Computed values

1T-SiTe2 (P-3m1) was studied in optB86b-vdW, where its magnetic moment equals 0.00 μ_B/atom.

Within r²SCAN+rVV10, Hg2AsF6 (I4/mmm) is found to have a magnetic moment of 0.00 μ_B/atom.